Simulation summary

Al7PSb6 (space group No. 119) by r2SCAN+D4 → hole effective mass mh* harmonically averaged over directions 0.227 m_e
AuPO4 (space group I-4) by LDA → hole effective mass mh* harmonically averaged over directions 3.001 m_e
Cu2InBSe4 (space group I-4) by LDA → hole effective mass mh* harmonically averaged over directions 0.184 m_e
Mg3Cd3Se2Te4 (space group No. 156) by LMBJ → hole effective mass mh* harmonically averaged over directions 0.470 m_e